DyMn₆Sn₆ (P6/mmm, no. 191)
functional: r2SCAN
EFG Vzz (Mn): -3.81 ×10²¹ V/m²
ηQ(Mn): 0.54
Mn quadrupolar coupling constant CQ (absolute value): 30.4 MHz
highest-frequency Mn NQR line: 8.68 MHz

SrFeO₂Br (C2/m, no. 12)
functional: r2SCAN+U
computed band-gap energy: 2.65 eV

Ni₅IrZn₆ (Cmmm, no. 65)
functional: r2SCAN
reflectivity at 450 nm: 49 %
reflectivity at 550 nm: 58 %
reflectivity at 633 nm: 60 %
reflectivity at 650 nm: 60 %

K₂Be(SO₄)₂·2H₂O (P2₁/c, no. 14)
functional: r2SCAN shifted to the HSE06 gap
lowest photon energy with direct absorption coefficient α_dir ≥ 1 μm⁻¹: 8.62 eV
computed blueshift of the absorption onset from the bandgap: 1.39 eV
lowest photon energy with direct absorption coefficient α_dir ≥ 10 μm⁻¹: 9.53 eV
direct-transition absorption coefficient α(589 nm): 0.00 per μm
ideal solar conversion efficiency of a 0.5 micron thick PV cell without phonon-assisted absorption: 0.0 %

K₄CdO₃ (Cc, no. 9)
functional: r2SCAN
ΔEf: -1.23 eV per atom

Eu₃MnAlS₇ (P6₃, no. 173)
functional: r2SCAN
ΔEf: -1.74 eV per atom

Y₄FeSn (P1̄, no. 2)
functional: r2SCAN
closest Fe–Fe contact distance: 2.45 Å
shortest Y–Fe distance: 2.74 Å
shortest Y–Sn distance: 3.17 Å

LaPd₆Si₄ (P6̄m2, no. 187)
functional: r2SCAN
real part ε1 of the complex permittivity for 633 nm light: -0.64
imaginary relative permittivity (2nk) at 633 nm: 13